| Crystal | Symmetry | System | Method | Remark | Result |
|---|---|---|---|---|---|
| BAlNP | Pmc21 | - | r2SCAN | - | DOS within ~0.2 eV of EF 0.183 states/eV per atom |
| ScHf2Pt3 | P4/mmm | - | HISS | - | DOS within ~0.2 eV of EF 0.390 states/eV per atom |
| Ba₂CaCuSr | P4/mmm, tetragonal | fixed Ba₂SrCaAg cell | vdW-DF-cx | - | DOS within ~0.2 eV of EF 0.737 states/eV per atom |
| MgSc2In | Pmmm | - | PBEsol | - | DOS within ~0.2 eV of EF 0.960 states/eV per atom; G_Hill 36.90 GPa; E_VRH 92.35 GPa; direction-averaged Drude plasma frequency 3.519 eV; ρ0λ averaged over transport directions 14.69 10⁻¹⁶ Ω m²; Poisson's ratio (Hill) 0.251 |
| Cu₃GeLa₄ | Pmm2, orthorhombic | (001) biaxial strain, ε∥ = +2.4%, ε⊥ = 0 | PBEsol | - | DOS within ~0.2 eV of EF 1.185 states/eV per atom; energy relative to the unstrained structure 9.590 meV atom⁻¹; average in-plane stress (σxx + σyy)/2 (tensile > 0) 2.468 GPa |
| MoPt₂ | I4/mmm, tetragonal | fixed TaPt₂ cell | SCAN | doubtful: the average over energy may be far from the value at the Fermi level itself, and can even change the other way | DOS within ~0.2 eV of EF 0.641 states/eV per atom |
| PtRh | Pmmn, orthorhombic | - | vdW-DF-cx | - | DOS within ~0.2 eV of EF 1.692 states/eV per atom; ⟨vF⟩ 3.312 10⁵ m/s |
| NbSi₆TaW | P2, monoclinic | - | r2SCAN | - | DOS within ~0.2 eV of EF 0.267 states/eV per atom |